crystal & system & theory & remark & result \\
\hline
rock-salt GaN doped with 16.7 at.% Y (cation basis) & cell and ions relaxed to zero stress, single Ga40Y8N48 SQS cell & r²SCAN+rVV10 & not checked against measurements & unit-cell parameter a 4.423 Å \\
rutile TiO2 & (111) film strained 50% of the way to the lattice of IrO2, space group C2/m, the ideal rutile cell's axes a ≤ b & r²SCAN+rVV10 & not checked against measurements; its symmetry isn't settled & cell parameter a 4.565 Å; unit cell parameter b 4.565 Å; unit-cell dimension c 2.968 Å; V per formula unit 30.92 Å³; max(abs(α − 90°), abs(β − 90°), abs(γ − 90°)) 0.9 degrees \\
GaN (wurtzite), Zn content 8.33% and Ti content 8.33% of cation sites & cell and ions relaxed to zero stress, single Ga40Zn4Ti4N48 SQS cell & HSE06 & not checked against measurements & unit-cell parameter a 3.204 Å; cell length c 5.178 Å \\
polar orthorhombic (Pca21) ZrO2 with La on 6.25% of the cation sites and compensating vacancies on 1.56% of the O sites & (001) film, in-plane biaxial strain 0%, a single quasi-random Zr30La2O63 configuration & r2SCAN & not checked against measurements & unit-cell parameter a 5.317 Å; b-axis lattice parameter 5.099 Å; cell length c 5.144 Å \\
rutile TiO2 with 1 Ti replaced by Mg and 1 oxygen vacancy in a supercell of 8 formula units & film orientation: (101), in-plane lattice: clamped to IrO2, space group: P1, configuration: lowest in energy found, axes: ideal rutile cell & r²SCAN+rVV10 & not checked against measurements; for one orientation of the dopants & cell parameter a 4.631 Å; unit cell parameter b 4.474 Å; unit-cell dimension c 2.995 Å; V per formula unit 31.01 Å³; max(abs(α − 90°), abs(β − 90°), abs(γ − 90°)) 1.4 degrees \\
polar orthorhombic (Pca21) HfO2 with Zr on 75% of the cation sites, with the dopants filling adjacent cation planes in turn, normal to the polar phase's a axis & stress-free, Zr24Hf8O64 cell & r2SCAN & - & unit-cell parameter a 5.277 Å; b-axis lattice parameter 5.061 Å; cell length c 5.088 Å \\
polar orthorhombic (Pca21) Hf0.5Zr0.5O2 with Sr on 6.25% of the cation sites and compensating vacancies on 3.12% of the O sites & (111) film, in-plane biaxial strain 0%, a single quasi-random Hf15Zr15Sr2O62 configuration & r2SCAN & not checked against measurements & unit-cell parameter a 5.287 Å; b-axis lattice parameter 5.060 Å; cell length c 5.130 Å \\
Ge-doped polar orthorhombic Hf0.5Zr0.5O2 (Pca2₁) with Ge on 3.12% of cation sites & cell and ions relaxed to zero stress, single Zr16Hf15GeO64 SQS cell & PBEsol & not checked against measurements & unit-cell parameter a 5.252 Å; b-axis lattice parameter 5.025 Å; cell length c 5.051 Å \\